First-principles data

crystal & symmetry & case & method & density of states within about 0.2 eV of the Fermi energy [states/eV per atom] \\
\hline
ZrCu₂Cd(110) surface & Fm3̄m & 9.1 Å film & PW91 & 0.586 \\